Within r²SCAN+rVV10 fit to orders, Co2PtS3 in P-4m2 is found to have a magnon bandwidth from energy mapping of 134 meV and a Weiss constant from a fit to ordered spin states of -875 K.
CrVO4H in Pm was studied in r²SCAN+U+rVV10 fit to orders, where its magnon bandwidth from energy mapping equals 164 meV and its spin-wave stiffness D from energy mapping equals 92 meV Å².
Within r²SCAN+U fit to orders, CoF3 in C2/c is found to have a magnon bandwidth from energy mapping of 69 meV, a Weiss constant from a fit to ordered spin states of -563 K, a magnon velocity from energy mapping of 22.7 km/s and a T_N^MF (total-energy mapping) of 525 K.
Within r²SCAN+U fit to orders, Sr2Fe2O5 in Ima2 is found to have a magnon bandwidth from energy mapping of 106 meV, a Weiss constant from a fit to ordered spin states of -1003 K, a magnon velocity from energy mapping of 31.4 km/s and a T_N^MF (total-energy mapping) of 917 K.